rev-vdW-DF2 gives the formation of CH* and O* from HCO* on the Al/Co-terminated CoAl(110) slab with Al(CH$_3$) preadsorbed at a surface density of 3.3 nm⁻² (surface cell area 0.91 nm²) (remark: the program warned about an electronic state) a C-O distance in the transition state (breaking bond) of 1.73 Å, a magnitude of the transition state's imaginary frequency (rigid slab) of 462 cm-1, a net Bader charge on the adsorbate in the transition state of -1.62 e and a zero-point correction to the forward barrier of -0.05 eV.